Simulation summary

1. monoclinic ZrO₂, pair made of a substitutional Mg impurity at the Zr site and a substitutional Ta impurity at the Zr site: DFT-r2SCAN lowest energy found relative to the nearest pair (charge -1, 4.56 Å apart) 0.21 eV
2. monoclinic SrGa₂Ge₂O₈ (P2₁/c), Ge on the Ga site, site 4e at 0.07 0.69 0.05, in the growth that favours it most: r2SCAN with HSE06 band edges formation energy with Fermi level at valence band top (charge +1) -3.38 eV, formation energy with Fermi level at valence band top (charge -1) 5.60 eV